Simulation summary

According to HSE06 on r²SCAN geometries, an O atom (bonded to 1 In and 2 Ga at 1.84 to 2.43 Å) in amorphous indium-gallium oxide (1:1 In:Ga) (melt-quench model no. 4, without defects) (remark: such values missed their lab check; a learned potential made the glass) has a nuclear quadrupole coupling constant C_Q of ¹⁷O of 5.39 MHz. According to r²SCAN, interstitial hydrogen paired with off-centre substitutional sulfur on the aluminum site in Al (Fm-3m) (supercell with 108 lattice sites) (remark: not checked against measurements; may include binding to the vacancy beside S; only an order of magnitude, with no vibrational entropy) has a base-10 logarithm of the mass-action constant for pair formation at 100 °C (dilute solution, concentrations per host atom) of 5.3 and a base-10 logarithm of the mass-action constant for pair formation at 400 °C (dilute solution, concentrations per host atom) of 2.8. According to optB88-vdW//r²SCAN+rVV10, the reaction O-[C3H9Si]* + HfCp2Me2 → O-Hf(C5H5)2Me* + [C3H9Si]Me (HfCp2Me2 = bis(cyclopentadienyl)dimethylhafnium) at a full inhibitor layer of (dimethylamino)trimethylsilane (bound by SiMe3(NMe2) + H* → SiC3H9* + C2H7N; 2.5 per nm²), less one molecule per cell, on amorphous HfO₂ with 6.7 OH per 100 Å² of surface (supercell area of 1.19 nm²) (remark: not checked against measurements; one patch of a glass that a learned potential made) has a reaction energy with the products still adsorbed, referenced to the separated reactants of -0.07 eV and a reaction energy to the fully separated products, referenced to the separated reactants of -1.05 eV. According to transition-state theory on HSE06-D3(BJ)//r²SCAN+rVV10, the reaction N-H* + Hf(MeCp)2Me(OMe) → N-Hf(MeCp)2Me* + MeOH (Hf(MeCp)2Me(OMe) = methoxo(methyl)bis(methylcyclopentadienyl)hafnium) at a full inhibitor layer of acetic acid (bound by AcOH + NH2* → C2H3O2* + NH3; 4.3 per nm²) on amorphous Si₃N₄ with 4.3×10¹⁴ cm⁻² NH₂ and 4.3×10¹⁴ cm⁻² NH (supercell area 1.16 nm², p_gas = 10 Pa) (remark: not checked against measurements; a spectator ligand has slipped on or left its metal; its edge-sharing tetrahedra may be unusually reactive; one patch of a glass that a learned potential made; the slab has a lower form; with estimated vibrations) has a base-10 logarithm of the per-site net rate in s⁻¹ at 150 °C, assuming no competing reactions of -24.7, a base-10 logarithm of the per-site net rate in s⁻¹ at 250 °C, assuming no competing reactions of -21.0 and a base-10 logarithm of the per-site net rate in s⁻¹ at 350 °C, assuming no competing reactions of -18.4. At the scalar-relativistic r²SCAN level, a neutral Rb atom interacting with a neutral Cs atom in vacuum (screened-to-unscreened ratio of the internuclear potential, for the lowest state found) (remark: not checked against measurements) shows a φ(r = 1.4 Å) of 0.00340, a φ(r = 1.5 Å) of 0.00268, a φ(r = 1.6 Å) of 0.00211, a φ(r = 1.8 Å) of 0.00129, a φ(r = 2 Å) of 0.000787 and a φ(r = 2.2 Å) of 0.000479. According to r²SCAN on HSE06 geometries, a niobium interstitial defect in Si (charge +1, spin 1, about C3v symmetry, nucleus: Si with 4 Si at 2.35 to 2.36 Å, 5.95 Å from the atom with the most spin, mean of 6 alike) (remark: sensitive to the k-mesh) has a net spin within the atom's Voronoi cell of 0.009 electrons. According to DD-PBE0 on HSE06 geometries, a strontium–oxygen divacancy in tetragonal SrTiO₃ (charge +1, spin 1/2, on the O site with 4 Sr and 2 Ti at a mean 2.49 Å, about C1 symmetry, nucleus: O with 2 Ti at 1.95 to 1.98 Å and 2 Sr at 2.60 to 2.67 Å, 2.89 Å from the atom with the most spin, mean of 2 alike) (remark: this charge is never the stable one; some of the distortion may be the host's own) has an isotropic ¹⁷O HFCC of -4.38 MHz, an electron–nuclear dipolar coupling constant T for ¹⁷O (A∥ = A_iso + 2T) of -4.60 MHz, a ¹⁷O quadrupole coupling constant of -1.28 MHz and a net spin within the atom's Voronoi cell of 0.027 electrons. According to GGA-PBEsol, Ni at the Cu(111)/TiN(111) coincidence interface with Ti-terminated TiN (solute coverage 1 atom per 0.66 nm², 4:3 coincidence cell, 30° rotation, TiN strained -2.4% and -2.4%) (remark: the same calculation in r2SCAN missed its lab check; an idealized interface, with no sites tried inside the TiN; the conductor would break within itself first) has an effect of solute on work of separation, per solute atom, Rice-Wang (positive = cohesion-enhancing, negative = embrittling), TiN-side fracture surface carrying the solute of 0.52 eV. At the rev-vdW-DF2 level, the reaction cyclo[CH(O)CHCHCHCHCHCHCH]* → cyclo[C(O)CHCHCHCHCHCHCH]* + H* on Cu(111) (remark: this method missed its lab check) shows an E_a from the adsorbed reactant of 0.67 eV. At the ωB97X-D3(BJ) level, the gas-phase insertion Pt(MeCp)(CH3)3 + SiCl2 → Pt(SiCl2CH3)(MeCp)(CH3)2 shows a Δ‡S at 298 K and 1 bar (singlet PES, referenced to separated reactants) of -198.9 J/(mol K) and a zero-point energy correction to the activation enthalpy from separated reactants (singlet pathway) of 2.0 kJ mol⁻¹. At the r²SCAN-D4//ωB97X-D3(BJ) level, the gas-phase ion-pair formation e⁻ + OCH3 → CH3⁺ + O⁻ + e⁻ (parent molecule: methoxy radical) (remark: not checked against measurements) shows a thermochemical threshold at 0 K of 12.56 eV. According to unimolecular rate theory on PBE0-D3(BJ), gaseous SiBr2I2 (10 Pa diluted in 100 Pa N₂) (remark: the same calculation in ωB97M-V missed its lab check on main-group rates) has an upper bound on the total one-step unimolecular decomposition rate constant, as log10(k/s⁻¹), at 100 °C of -21.6, an upper bound on the total one-step unimolecular decomposition rate constant, as log10(k/s⁻¹), at 200 °C of -14.1, an upper bound on the total one-step unimolecular decomposition rate constant, as log10(k/s⁻¹), at 300 °C of -9.3, an upper bound on the total one-step unimolecular decomposition rate constant, as log10(k/s⁻¹), at 400 °C of -6.1 and a temperature at which the upper bound on the total single-step unimolecular decomposition rate constant reaches 0.01 s⁻¹ of 600 °C. According to HSE06 on r²SCAN geometries, an O atom (neighbours Zn at 1.86 Å (which has 4 O), In at 2.17 Å (6 O), Ga at 2.21 Å (5 O), In at 2.21 Å (5 O); 2.59 Å from the defect) at an O vacancy (charge +1; the missing O was bonded to 2 In and 2 Zn; nearest metals In at 1.8 Å, In at 2.1 Å, Zn at 2.2 Å, Zn at 2.3 Å and Ga at 3.4 Å) in amorphous InGaZnO4 of low density (5.24 g/cm³) (remark: not checked against measurements; a learned potential made the glass; this form is never the stable one in HSE06) has an A_iso(¹⁷O) of -36.4 MHz, a principal value of A(¹⁷O) with the smallest magnitude of -27.7 MHz, a principal ¹⁷O HFCC (middle in magnitude) of -28.4 MHz and a ¹⁷O hyperfine coupling A_zz (largest-magnitude principal value) of -53.0 MHz. According to CCSD(T)//ωB97X-D3(BJ), the gas-phase addition reaction of VOCl₃ with BH₃ giving VH(BH₂O)Cl₃ (remark: not checked against measurements; one step's saddle wasn't found in DFT; its basis overbinds saddles with such heavy atoms, so the barrier is probably too low) has a TS enthalpy at 298 K relative to separated reactants (singlet pathway, step 2 of 2) of 5.0 kJ mol⁻¹. At the r²SCAN+rVV10 level, an inhibitor layer of ethanethiol (bound by EtSH → C2H5S* + ½ H2) on clean (110) facet of Mo (1.54 nm² supercell, coverage of 0.7 molecules/nm²) shows a mean interatomic distance of the S-Mo bonds to the surface of 2.43 Å, an average total Bader charge of the largest chemisorbed fragment of a molecule of -0.58 e and a change in cell dipole moment relative to the uninhibited surface, positive with the positive end outward of 0.47 e Å. At the r²SCAN level, a Ti atom (bonded to 3 N at 2.08 to 2.09 Å and 2 O at 2.17 to 2.29 Å; 3.5 Å from the defect's centre; in the electrode's outer plane that the polarization points towards) at F on O's site (2.0 Å into the orthorhombic Hf0.5Zr0.5O2 from the electrode's outer plane that the polarization points towards) in a stack of orthorhombic Hf0.5Zr0.5O2 between TiN(111) electrodes with 5.6 more O per nm² (remark: one small model of the interface; the oxide has a head-to-head domain wall) shows a ground-state QTAIM charge of Ti of 1.33 e. According to binary-encounter-Bethe (BEB) theory on Hartree-Fock orbitals with an ωB97M-V threshold, gaseous HfH(NMe2)2 (name: bis(dimethylamido)hydridohafnium) (remark: not checked against measurements; Hartree-Fock's electronic state may differ from DFT's) has a total electron ionization (EI) cross-section maximum of 20.8 Å² and an electron energy at which the ionization cross section peaks of 72 eV. According to CCSD(T)//ωB97X-D3(BJ), the gas-phase dissociation AsHBr → AsH + Br (remark: not checked against measurements) has a BDE(0 K) of 2.49 eV. According to ωB97X-D3(BJ), gaseous FeH(CO)4⁻ (singlet, anion of: tetracarbonylhydridoiron) has a net Hirshfeld charge on the Fe atom of -0.19 e, a net Hirshfeld charge on the H atom of -0.06 e, a lowest carbonyl ligand Hirshfeld charge q(CO) of -0.20 e and a most positive Hirshfeld fragment charge of any coordinated CO of -0.15 e. According to ωB97M-V//ωB97X-D3(BJ), gaseous WF6(SMe2) (name: (dimethyl sulfide)hexafluorotungsten) (remark: not checked against measurements; lacks the spin-orbit correction) has a VDE of the anion (dissociated into weakly bound fragments) of 3.89 eV. At the rev-vdW-DF2//r²SCAN+rVV10 level, an inhibitor layer of acetylacetone (enol) (bound by Hacac + OH* → C5H7O2* + H2O) on Cu2O(100) with 5.6 bridging OH per nm² (a model of copper's native oxide) (1.43 nm² cell) (remark: r2SCAN+rVV10 missed its lab check on layers' densities and losses) shows a maximum coverage before sites run out or added molecules gain over 0.5 eV less than the first of 2.8 molecules per nm². According to harmonic transition-state theory on RPBE//rev-vdW-DF2, the reaction Co(cyclo[CCHCHCHCH])* → Co* + cyclo[CCHCHCHCH]* on Co/Si-terminated CoSi(100) (remark: no saddle was found on the path) has a 200 °C forward rate constant, log10(k/s⁻¹) of -3.8, a 300 °C forward rate constant, log10(k/s⁻¹) of -0.5, a 400 °C forward rate constant, log10(k/s⁻¹) of 1.9 and a log10 of the reverse rate constant in s⁻¹ at 300 °C, per site at unit coverages of 10.7. At the ωB97M-V/SMD//B3LYP-D4 level, acid hydrolysis of the Si–N bond in the silicon nitride cluster model Si(NH₂)F₂-N(SiH₃)₂ by H₃O⁺ in aqueous solution (3 additional explicit water molecules, 1 M etchant, associative mechanism) (remark: this method missed its lab check) shows a reactant complex (RC) electronic energy relative to infinitely separated reactants of -36.4 kJ mol⁻¹, an electronic energy change from the separated reactants to the first transition state (forming the Si-O bond) of -37.1 kJ mol⁻¹, a relative electronic energy of the first intermediate (adduct, separated reactants = 0) of -76.3 kJ mol⁻¹, an electronic energy of the second transition state (hydrogen transfer) with respect to the isolated reactants of -73.7 kJ mol⁻¹, an INT2 (adduct) electronic energy relative to infinitely separated reactants of -86.7 kJ mol⁻¹ and an electronic energy of TS3 (H transfer) relative to the separated reactants of -52.7 kJ mol⁻¹. At the GGA-PBEsol level, a substitutional rhodium impurity in Ir (remark: this method missed its lab check) shows an elastic dipole P, with P_ij = P δ_ij (positive for expansion of the host) of -1.4 eV.